Simulation summary

Formula	Symmetry	Method	Result
HfNiRh2	P4/mmm	r²SCAN	n(Hf 5d) per atom summed over filled states 3.0; centre of gravity of the occupied Hf 5d states with respect to the Fermi energy -2.92 eV; n(Ni 3d) per atom summed over filled states 8.7; centre of gravity of the occupied Ni 3d states with respect to the Fermi energy -1.73 eV; n(Rh 4d) per atom summed over filled states 8.3; centre of gravity of the occupied Rh 4d states with respect to the Fermi energy -2.59 eV
FeI<sub>4</sub>Zn	I-4	r2SCAN+U+rVV10	n(Zn 3d) per atom summed over filled states 10; occupied Zn 3d band center relative to the valence band maximum -6.23 eV; n(Fe 3d) per atom summed over filled states 6.3; occupied Fe 3d band center relative to the valence band maximum -3.97 eV; n(I 5p) per atom summed over filled states 5.5; occupied I 5p band center relative to the valence band maximum -1.63 eV